DFT results

compound  symmetry  case  functional  result
Ge4Si3  I-4m2  neutral Si vacancy (site 3 of 3), 28-atom cell  DFT-HSE06  computed energy gap between occupied and unoccupied states 0.000 eV
Zr₂TiS₃Se₃  -  2D sheet  DFT-PBEsol  computed energy gap between occupied and unoccupied states 0.131 eV; computed largest eigenvalue gap in the neighborhood of the Fermi level 0.288 eV
In₄Ga₃Sb₇ (indium gallium antimonide)  No. 146  Te dopant on a Sb site (TeSb) (site 2 of 3), 1 in every 14 substituted  r2SCAN+rVV10+SOC  computed energy gap between occupied and unoccupied states 0.000 eV
In6NP3As2  Cm  -  DFT-r2SCAN  computed energy gap between occupied and unoccupied states 0.000 eV
beta-lithium hexafluorovanadate(III)  -  neutral F vacancy (Vac_F) (site 1 of 9), 60-atom supercell  HISS  computed energy gap between occupied and unoccupied states 0.968 eV; net spin magnetization integrated over the cell 13 μ_B; max. atomic spin moment ms 2.317 μ_B
MgCd₂SnO₄ (magnesium cadmium tin oxide)  No. 38  -  r2SCAN+D3(BJ)  computed energy gap between occupied and unoccupied states 0.938 eV
Hf₂TiInN (hafnium titanium indium nitride)  No. 123  neutral Hf-on-Ti antisite (HfTi), 30-atom supercell  DFT-PBEsol  computed energy gap between occupied and unoccupied states 0.000 eV
Hf₂PtSe₄Te₂  -  neutral Te-on-Se antisite (TeSe) (site 2 of 4) in a sheet, 27-atom supercell  WC  computed energy gap between occupied and unoccupied states 0.143 eV